Computed values

Q: What does PBEsol + Boltzmann transport give for L12 Al3Lu(111) under a thin melt-quenched TiN layer (layer of 43 atoms per nm², mean of 2 samples, 120 Å² surface cell) (remark: the same calculation in r2SCAN missed its lab check on pure metals; a learned potential made the layer; so thin a layer can crystallize, which makes the result depend on the cell)?
A: The complement of the specularity parameter, 1 - p (0 for specular scattering) is 0.802 and the resistivity increase due to surface scattering times film thickness, per surface, for thick films is 16.99 μΩ cm nm.

Task: estimate the HSE06 result for O_i in a-In-Ga-O (In:Ga = 3:1) (at a site where it rests at charge 0 as a peroxide ion, with O bonded to Ga at 2.03 Å, Ga at 2.03 Å, In at 2.22 Å, and O bonded to In at 2.25 Å, In at 2.29 Å, Fermi level at the conduction band minimum, against ½O2) (remark: a learned potential made the glass; not checked against measurements, and a related check on crystals missed; a single hole may be bound too weakly; one site in one model).
Answer: formation energy of the defect in the -1 charge state 0.76 eV

Task: estimate the PBEsol on rescaled r2SCAN geometries (VASP) result for interstitial Na at the intrinsic stacking fault on (111) in InP in F-43m (charge +1) (remark: not checked against measurements; uncertain by about 0.005 eV from the potential step across the fault).
Answer: minimum segregation energy over sites in the planar fault, for the side of the polar fault on which the defect has the lower energy, negative if bound to the fault -0.293 eV

Q: What does CCSD(T)//PBE0-D3(BJ) give for the gas-phase reaction SnEt3 → SnEt2 + Et?
A: The bond dissociation enthalpy (BDE) at 298 K is 149.9 kJ mol⁻¹.

Q: What does optB88-vdW//rev-vdW-DF2 give for the reaction Ir(MeCp)(chd)(g) + 9/4 CH3OH(g) → Ir(s) + 6 C2H4(g) + 9/4 CO(g) (chd: 1,3-cyclohexadiene) (remark: this method missed its lab check, putting depositions too far uphill)?
A: The reaction energy without zero-point or thermal corrections is 3.64 eV, the Gibbs free energy of reaction at 200 °C and 1 bar partial pressure of each gas is -0.86 eV, the Gibbs free energy of reaction at 300 °C and 1 bar partial pressure of each gas is -1.69 eV and the Gibbs free energy of reaction at 400 °C and 1 bar partial pressure of each gas is -2.52 eV.

Task: estimate the binary-encounter-Bethe (BEB) theory on Hartree-Fock orbitals with an ωB97M-V threshold result for gaseous WF3Cl (name: chlorotrifluorotungsten) (remark: not checked against measurements; Hartree-Fock's electronic state may differ from DFT's; a ground state's spin is unsure).
Answer: electron-impact TICS at 70 eV 9.06 Å², electron-impact TICS at 100 eV 9.38 Å², electron-impact TICS at 200 eV 8.18 Å², electron-impact TICS at 500 eV 5.21 Å² and electron-impact TICS at 1000 eV 3.27 Å²

Q: What does transition-state theory on RPBE//r2SCAN+rVV10 give for the etch step *Al + *OH + HF(g) + NH3(g) → *Al-F + H2O(g) + NH3(g) (HF turning OH into H2O, with NH3 as the proton's relay) on AlN(0001) with OH and H2O coadsorbed on first-layer Al at fractional coverages of 0.75 and 0.25, respectively (1.00 nm² cell) (remark: not checked against measurements; a barrierless path may exist; a higher saddle may lie on the way; other bonds change too; the polar slab has an unscreened field; the products lie above the transition state; the saddle covers only a later part of the step; the surface is metastable, as it has a lower form)?
A: The log (base 10) of the forward rate constant in 1/s at 25 °C, with the barrier measured from the start of the path is -2.2, the log (base 10) of the forward rate constant in 1/s at 250 °C, with the barrier measured from the start of the path is 4.5 and the log (base 10) of the forward rate constant in 1/s at 600 °C, with the barrier measured from the start of the path is 8.1.

Task: estimate the RPBE on rescaled r2SCAN geometries result for a free-standing 0.43 nm thick (110) film of cubic scandium trialuminide in Pm-3m (3 atomic layers, both faces Al-terminated) (remark: this method missed its lab check on elements' work functions).
Answer: work function 4.17 eV